First-principles data

With WC, we obtain for In2AlGaP2As2 (Cmm2) a theoretical bandgap energy of 0.70 eV.
With r2SCAN meta-GGA, we obtain for CaInI3 (R3m) a formation energy from the elements of -1.40 eV atom⁻¹.
Calculations on Zr2NiPt (Pmc21) with mBEEF (remark: doubtful: it includes the strain energy of another functional's geometry) yield a formation energy from the elements of -0.88 eV atom⁻¹.
With GGA-PBEsol, we obtain for RbLiHfF6 (P312) a mean atomic volume of 16.9 Å^3/atom.
Calculations on TiMoSe2Te2 (P3m1) (+2.4% biaxial strain in the (0001) plane) with r2SCAN+rVV10 (remark: doubtful: the average over energy may be far from the value at the Fermi level itself, and can even change the other way) yield a mean density of states in a window of roughly ±0.2 eV centred on E_F of 0.310 states/eV per atom.
Calculations on IrAlO4 (I41md) with MACE-MPA-0 (machine-learned potential) yield a modulus of rigidity (Hill average) of 80.92 GPa, an E_Hill of 211.9 GPa, a single-crystal elastic constant C11 of 345.1 GPa, a single-crystal elastic constant C12 of 69.62 GPa, a single-crystal elastic constant C13 of 120.8 GPa and a single-crystal elastic constant C33 of 359.1 GPa.
Calculations on HfMnPd6 (P4/mmm) with DFT-LDA yield a compression modulus of 210 GPa.
Calculations on Ta2WMo5 (I4/mmm) with PET-MAD-S 1.6 (machine-learned potential) yield a compression modulus of 188 GPa.